| compound | symmetry | functional | density [g/cm³] | energy above competing phases [meV/atom] | cohesive energy [eV/atom] |
|---|---|---|---|---|---|
| CaBi2O4 | I4/mmm | r²SCAN+rVV10 | 7.48 | 50 | 4.54 |